DFT results

crystal	symmetry	system	functional	remark	Fermi contact hyperfine coupling of ⁴⁵Sc [MHz]	axial ⁴⁵Sc HFC parameter b (A_∥ = A_iso + 2b) [MHz]
4H-SiC	-	nearest-neighbor P_C–Sc_Si pair, 4H polytype, charge +1, spin 1/2, on the quasi-cubic site of C and the quasi-cubic site of Si, about Cs symmetry, nucleus: Sc with 4 C at 2.07 to 2.37 Å and 1 P at 2.43 Å, part of the defect, 2.14 Å from the atom with the most spin	HSE06 hybrid DFT	transition-metal guests' couplings missed their lab check	46.4	32.4
monoclinic HfO2	P21/c	Sc on Hf's site next to W on Hf's site, charge +2, spin 1/2, about C1 symmetry, nucleus: Sc with 7 O at 2.09 to 2.30 Å, part of the defect, 2.18 Å from the atom with the most spin	r2SCAN on HSE06 geometries	transition-metal guests' couplings missed their lab check	-12.3	0.45
monoclinic ZrO2	-	nearest-neighbor Cl_O–Sc_Zr pair, charge +1, spin 1/2, on the O site with 3 Zr at a mean 2.09 Å, about C1 symmetry, nucleus: Sc with 6 O at 2.01 to 2.30 Å and 1 Cl at 2.41 Å, part of the defect, 2.3 Å from the atom with the most spin	r2SCAN on HSE06 geometries	transition-metal guests' couplings missed their lab check; this charge is never the stable one	-8.56	0.52
wurtzite AlN	P63mc	Ca on Al's site next to Sc on Al's site, charge +1, spin 1, about Cs symmetry, nucleus: Sc with 4 N at 2.02 to 2.08 Å, part of the defect, 4.7 Å from the atom with the most spin	PBEsol on HSE06 geometries	transition-metal guests' couplings missed their lab check	-0.49	-0.08